Compound, Case, Method, Remark, log10(kf/s⁻¹) at 200 °C, log10(kf/s⁻¹) at 300 °C, log10(kf/s⁻¹) at 400 °C
reaction Ir(MeCp)(cod)* → Ir(cyclo[C(CH2)CHCHCHCH])(cod)* + H* on Ir(211) precovered with 5.5 H per nm², "1.82 nm² cell, cod: 1,5-cyclooctadiene", harmonic transition-state theory on RPBE//rev-vdW-DF2, "an adsorbate's ring lies on the surface, and has nearly left its metal; the barrier may be far too high, as the path may not begin at the reactant's lowest pose; may be too fast, as any rise to the separated fragments isn't counted; the reactant is unbound in this method, so this means little", 1.7, 3.5, 4.8